First-principles data

Within ωB97M-V/SMD//B3LYP-D4 with no outer waters, [Cu(NH3)(H2O)2]+ in water (distorted T-shaped, singlet) is found to have a Cu charge in Knizia's intrinsic atomic orbital scheme of 0.72 e, an intrinsic atomic orbital charge on the ammonia ligand of 0.15 e, a mean net charge per inner-sphere water molecule in the intrinsic atomic orbital basis of 0.06 e and an IAO partial charge of the most positively charged hydrogen atom of 0.441 e.
the net ALD reaction TiI4(g) + 8 SiH3Cl(g) → TiSi2(s) + 12 H2(g) + 2 SiI2(g) + 4 SiCl2(g) was studied in RPBE//rev-vdW-DF2 (remark: this method missed its lab check, putting depositions too far uphill), where its electronic contribution to the reaction energy equals 7.87 eV, its Gibbs reaction energy at 200 °C, all gases at 1 bar each equals 1.98 eV, its Gibbs reaction energy at 300 °C, all gases at 1 bar each equals 0.89 eV and its Gibbs reaction energy at 400 °C, all gases at 1 bar each equals -0.21 eV.
A surface Al atom (bonded to 3 F and 3 O; 1.6 Å below the surface's top heavy atom; one of 10 alike) of fluorinated α-Al2O3(1-102), with 8.2 terminal F and 8.2 bridging F per nm² was studied in HSE06 ΔSCF on r²SCAN+rVV10 geometries (remark: its lab check passed, but had no case like this; the surface is metastable, as it has a lower form), where its Al 2p3/2 CLS relative to the substrate component equals 0.21 eV.
The etch step Cl2(g) → Cl (on 1 Ge) + Cl (on 1 Si) (Cl2 breaking its Cl-Cl bond) on bare Si0.5Ge0.5(100), with buckled dimers (p(2×2)) (1.22 nm² slab model) was studied in HSE06-D3(BJ)//r²SCAN+rVV10 (remark: its k-points omit Γ, so the gap may be too wide; one random arrangement of the alloy), where its theoretical Eg of the thin slab before reaction, surface states included equals 0.92 eV, its energy of the highest occupied state of the initial slab, referenced to vacuum equals -5.43 eV, its slab conduction band minimum (CBM) including surface states, relative to vacuum, before reaction equals -4.51 eV and its theoretical band gap of the thin slab with adsorbed products, including surface states equals 1.02 eV.
the silyl-transfer reaction InCl3 + SiHCl3 → In(SiCl3)Cl2 + HCl in the gas phase was studied in CCSD(T)//ωB97X-D3(BJ) (remark: not checked against measurements; its basis overbinds saddles with such heavy atoms, so the barrier is probably too low), where its Δ‡H at 298 K (singlet PES, referenced to separated reactants) equals 151.4 kJ mol⁻¹.
polar orthorhombic (Pca21) ZrO2 with Sr on 3.12% of the cation sites and compensating vacancies on 1.56% of the O sites (in-plane lattice fixed to the polar phase's (111) plane at -2% biaxial strain, most stable orientation of this phase, one Zr31SrO63 special quasirandom structure) was studied in r²SCAN+rVV10 (remark: not checked against measurements), where its min(apc, bpc, cpc) equals 5.030 angstrom, its median of the three pseudocubic lattice parameters equals 5.072 angstrom and its longest edge of the pseudocubic cell equals 5.237 angstrom.
Within r²SCAN+rVV10, wurtzite Al0.75Sc0.25N with Ca on 6.25% of the cation sites and compensating vacancies on 2.08% of the N sites (stress-free, one quasi-random Al33Sc12Ca3N47 cell, single domain) (remark: not checked against measurements) is found to have a C11 of 276 GPa, a C12 of 138 GPa, a C13 of 113 GPa, a C33 of 208 GPa and a C44 of 97 GPa.
Mg and Ta co-doped wurtzite AlN (25% and 12.5% of cation sites, respectively) (film orientation (0001), -3% biaxial strain, Al30Mg12Ta6N48 simulation cell, one quasi-random structure) was studied in r²SCAN+rVV10, where its average AIM (Bader) charge of Al equals 2.50 e, its average AIM (Bader) charge of Ta equals 2.49 e, its average AIM (Bader) charge of Mg equals 1.69 e and its average AIM (Bader) charge of N equals -2.29 e.